First-principles data

With DFT (PBE), we obtain for the Cu<sub>2</sub>Co (100) surface (space group C2/m, No. 12) (18.4 Å thick) (remark: doubtful: it includes the strain energy of another functional's geometry) a surface energy of 1.81 J m-2.